| compound | symmetry | case | theory | remark | solute-vacancy binding energy (positive if they attract) [eV] |
|---|---|---|---|---|---|
| NiAl | Pm-3m | Bi migration by the vacancy mechanism, on Al's site, paired with a vacancy of Al | optB86b-vdW on r2SCAN geometries | not checked against measurements; in the lowest pair an atom of Ni has filled the Al vacancy and left its own site empty | 0.94 |
| zirconium(IV) carbide (ZrC) | Fm-3m | molybdenum diffusion via vacancies, substitutional on the Zr site, paired with V_Zr | RPBE on r2SCAN geometries | not checked against measurements | 0.86 |
| tantalum disilicide (TaSi2) | P6_222 | lanthanum diffusion via vacancies, substitutional on the Si site, paired with V_Si | RPBE on r2SCAN geometries | not checked against measurements | 2.81 |
| ruthenium monoaluminide (RuAl) | Pm-3m | indium diffusion via vacancies, substitutional on the Ru site, paired with V_Ru | optB86b-vdW on r2SCAN geometries | not checked against measurements | 0.21 |
| tantalum diboride (TaB2) | P6/mmm | lanthanum diffusion via vacancies, substitutional on the Ta site, paired with V_Ta | RPBE on r2SCAN geometries | not checked against measurements | -0.01 |
| titanium disilicide (TiSi2) | Cmcm | nickel diffusion via vacancies, substituting for Si, with an Si vacancy partner, cell setting a < c < b | RPBE on r2SCAN geometries | not checked against measurements | -0.21 |
| OsAl | Pm-3m | Na migration by the vacancy mechanism, on Al's site, paired with a vacancy of Al | optB86b-vdW on r2SCAN geometries | not checked against measurements; a lower, disordered structure isn't counted; in the lowest pair an atom of Os has filled the Al vacancy and left its own site empty | 0.64 |
| zirconium boride (ZrB2) | P6/mmm | lithium diffusion via vacancies, substitutional on the Zr site, paired with V_Zr | RPBE on r2SCAN geometries | not checked against measurements; may not be converged with the cell's size; a lower, disordered structure isn't counted | -0.45 |
| tungsten hemicarbide (W2C) | P-31m | yttrium diffusion via vacancies, substitutional on the W site, paired with V_W | RPBE on r2SCAN geometries | not checked against measurements | 0.27 |
| tantalum(III) nitride (TaN) | P-6m2 | tin diffusion via vacancies, substitutional on the N site, paired with V_N | r²SCAN | not checked against measurements; may not be converged with the cell's size; a structure wasn't relaxed in its final electronic state | 0.76 |
| Mo3Al | Pm-3n | Sn migration by the vacancy mechanism, on Mo's site, paired with a vacancy of Mo | optB86b-vdW on r2SCAN geometries | not checked against measurements | 1.62 |
| iridium monosilicide (IrSi) | Pnma | cadmium diffusion via vacancies, substitutional on the Si site, paired with a Si vacancy, b < a < c setting | RPBE on r2SCAN geometries | not checked against measurements | 0.50 |